Calculated properties

Y₂Sc₂O (P4/mmm, No. 123) by PBEsol => density of states N(E) averaged over approximately E_F ± 0.2 eV 1.076 states/eV per atom, G_VRH 46.63 GPa, E_VRH 115.7 GPa, second-order elastic constant C11 107.4 GPa, second-order elastic constant C12 39.19 GPa, second-order elastic constant C13 60.86 GPa
W₂GeSi₃ (P4/nmm, No. 129) by TM => ΔH_f -0.42 eV per atom
Mg₃Cd₂ZnO₆ (Amm2, No. 38) by rVV10 => m_e* 0.24 m_0
ZnAu₂GeS₂Se₂ (C2, No. 5) by PBEsol (remark: without LO-TO splitting) => top zone-centre optical mode 368 cm^-1